{"compound": "Al₂GaIn₃Te₆", "space_group": "Cm, monoclinic", "method": "HSE06+D3", "mass density [g/cm3]": 5.050, "⟨d_NN⟩ [Å]": 2.662, "lattice constant a [Å]": 18.29, "cell parameter along the b axis [Å]": 4.195, "unit cell dimension c [Å]": 10.98, "lattice parameter β (conventional cell) [°]": 105.6}
{"compound": "CrMoAsP₃", "space_group": "Cm, monoclinic", "method": "DFT-r2SCAN", "mass density [g/cm3]": 6.115, "⟨d_NN⟩ [Å]": 2.393, "lattice constant a [Å]": 8.490, "cell parameter along the b axis [Å]": 3.143, "unit cell dimension c [Å]": 7.359, "lattice parameter β (conventional cell) [°]": 119.2}